DFT results

DFT-PBEsol predicts that SrCaHf$_{2}$O$_{6}$ [I-42m] ((001)-plane biaxial strain: -1.2%) has a hole effective mass m$_{h}$* harmonically averaged over directions of 0.863 m0. DFT (LDA) predicts that BaSnZr$_{2}$O$_{6}$ [Pmm2] has a calculated E$_{g}$^dir of 2.856 eV. DFT-PBE gives GeHf$_{5}$N$_{8}$ [Pm] a low-frequency dielectric constant of 14.9. MACE-MPA-0 (machine-learned potential) gives antiperovskite Fe$_{3}$ZnN a formation enthalpy of -0.15 eV per atom. DFT-r2SCAN gives Co6ZnGeC2 [P4/mmm] (-1.6% biaxial strain in the (001) plane) a volume per atom of 9.9 A^3/atom. optB86b-vdW gives La7Ni3 [P63mc] (+2% biaxial strain in the (10-10) plane, other dimensions held) an electronic density of states near the Fermi level (within about 0.4 eV) of 1.232 states/eV per atom. WC predicts that a 2D slab of Hf$_{2}$ZrTaSe$_{8}$ (uniaxial ΔL/L$_{0}$ = -0.5% along the in-plane direction orthogonal to a shortest lattice vector) has an electronic density of states near the Fermi level (within about 0.2 eV) of 0.305 states/eV per atom. vdW-DF gives CaSrSn$_{2}$Se$_{6}$ [P4/mmm] (remark: doubtful: it includes the strain energy of another functional's geometry) a formation enthalpy of -0.63 eV per atom. AM05 predicts that Co$_{7}$Cu [C2/m] has an electronic density of states near the Fermi level (within about 0.2 eV) of 1.113 states/eV per atom, a spin polarization near E$_{F}$ of -73.00 % and a maximum local spin moment of 1.621 μ_B. DFT-PBEsol gives TiWCN [R3m] (at a pressure of 12 GPa) a volume per atom of 9.6 A^3/atom. DFT-PBEsol predicts that 6R-CaGe2 [R-3m] has a VRH shear modulus G of 33.63 GPa, a Hill-averaged Young's modulus of 83.46 GPa, a single-crystal elastic constant C11 of 100.7 GPa, a single-crystal elastic constant C12 of 34.96 GPa, a single-crystal elastic constant C13 of 32.85 GPa and a single-crystal elastic constant C33 of 82.88 GPa. DFT-PBE predicts that MnWF$_{6}$ [R-3] has a calculated band gap E$_{g}$ of 0.00 eV.